First-principles data

Within PBEsol+D3(BJ), tetragonal Al2Te5 (I4/m, tetragonal) is found to have a harmonic average of the effective mass of holes over crystal directions of 0.264 m_0.
Within HSE06, orthorhombic YScN2 (Pmmm, orthorhombic) is found to have a harmonic average of the effective mass of holes over crystal directions of 0.353 m_0.
Within HSEsol, Ca2MoO5 (C2) (remark: doubtful) is found to have a harmonic average of the effective mass of holes over crystal directions of 2.258 m_0.
monoclinic Y2Sc8AlGaN12 (Cm, monoclinic) was studied in r2SCAN+rVV10, where its harmonic average of the effective mass of holes over crystal directions equals 0.473 m_0.
Cs4KRb3Hg4Te4 (P222) was studied in r2SCAN, where its harmonic average of the effective mass of holes over crystal directions equals 0.857 m_0 and its energy of mixing ΔE_mix (reference states: CsRbHgTe and CsKHgTe, both in space group P4222) equals 2.637 meV per atom.
GaAl2As3 (Cmc21) was studied in r2SCAN, where its harmonic average of the effective mass of holes over crystal directions equals 0.278 m_0.
tetragonal CdIn2SnP4 (I-42m, tetragonal) was studied in TASK, where its harmonic average of the effective mass of holes over crystal directions equals 0.241 m_0.
Within r2SCAN+D3(BJ), a two-dimensional structure of triclinic ReSeTe (P-1, triclinic) (1 layer thick) is found to have a harmonic average of the effective mass of holes over crystal directions of 0.726 m_0.